Computed values

- Ir thermal ALD on Ir(111) with IrF6 as the precursor and B2H6 as the co-reactant, doses: 10 Pa for 2 s then 100 Pa for 10 s, with 5 s purges: a mean-field microkinetic model on RPBE//rev-vdW-DF2 (worse than guessing on published processes) (remark: this model missed its lab check; saturation is unsure, as dense layers rebuild the surface; no growth of Ir, with solid IrB favoured; that may be false, as this functional puts deposition too far uphill) net Ir growth per cycle (100 °C) 0.00 atoms/nm²
- thermal ALD of IrSi on Si-terminated IrSi(011) (axes b < a < c) from Ir(EtCp)(cod), then SiH4, doses: 10 Pa for 2 s then 100 Pa for 10 s, with 5 s purges, cod: 1,5-cyclooctadiene: a mean-field microkinetic model on RPBE//rev-vdW-DF2 (worse than guessing on published processes) (remark: this model missed its lab check; growth from the precursor alone may be false; the model has no sink for the precursor's carbon, so any that stays limits growth; no growth of IrSi; that may be false, as this functional puts deposition too far uphill) net Ir growth per cycle (200 °C) 0.00 atoms/nm², net Si growth per cycle (200 °C) 0.00 atoms/nm², net Ir growth per cycle (300 °C) 0.00 atoms/nm², net Si growth per cycle (300 °C) 0.00 atoms/nm², net Ir growth per cycle (400 °C) 0.00 atoms/nm², net Si growth per cycle (400 °C) 0.00 atoms/nm²